Within hybrid DFT (HSE06), orthorhombic LuCmO3 in Pnma is found to have a computed band gap of 5.4 eV.
Within DFT-PBE, tetragonal WOsIr3Cu5 in P4/mmm (no spin) is found to have a formation energy of -0.1 eV/atom.
thortveitite-type Mn2P2O7 in C2/m (double counting: following, kelvin: 600) was studied in PBEsol+DMFT at 600 K, where its magnetic ions' share of the states at the poorer edge of the gap by DMFT, taken as 0 if there is no gap or a wide band sets it equals 0.0 % and its mean lasting moment of the Mn atoms by DMFT equals 4.9 μB.
Within hybrid DFT (HSE06), rhombohedral LiAl(CO3)2 in R-3 is found to have a computed least direct gap of 7.46 eV, a density of 2.92 g/cm³ and an energy above competing phases of -33 meV/atom.
rhombohedral Ca2YMo3O8 in R-3m was studied in r²SCAN+U, where its volume equals 14 Å³/atom.
orthorhombic LuRhO3 in Pnma was studied in DFT (r2SCAN), where its volume equals 11 Å³/atom.
tetragonal Eu2CrO4 in I4/mmm was studied in DFT (r2SCAN), where its density equals 7.87 g/cm³, its energy above competing phases equals -60 meV/atom, its cohesive energy equals 5.76 eV/atom and its states at Fermi level equals 1.32 per eV per atom.
tetragonal ordered Cs0.8K0.2Br in I-4m2 was studied in r²SCAN+rVV10, where its formation energy equals -2.0 eV/atom.
AgHgBr3 in Cc was studied in r²SCAN+rVV10, where its bulk modulus equals 19 GPa.
δ-Ni2Al3 (10-10) in P-3m1 (no spin) was studied in DFT (r2SCAN), where its surface energy equals 2.0 J/m2.
Na2PtO2 in Immm was studied in hybrid DFT (HSE06), where its magnetic moment equals 0.0 μB/atom.
Within hybrid DFT (HSE06), Ca2Ge2ICl5 in R-3m is found to have a computed least direct gap of 0.51 eV.
Ra2AgO3 in P-1 was studied in DFT (r2SCAN) (remark: the magnetic order is undecided), where its largest atomic moment equals 0.36 μB, its magnetisation equals 0.00 T and its lead of parallel spins over the best other order equals 0.0 meV per magnetic atom.
monoclinic K4Na2TeO6 in P21/c was studied in DFT (r2SCAN), where its formation energy equals -1.6 eV/atom.
Within DFT (r2SCAN), monoclinic Cs2Sc2Sn3O10 in C2/m is found to have a volume of 15 Å³/atom.
Within DFT (r2SCAN), CsKHg2F6 in P4/mmm is found to have a density of 6.07 g/cm³, an energy above competing phases of 24 meV/atom and a cohesive energy of 2.94 eV/atom.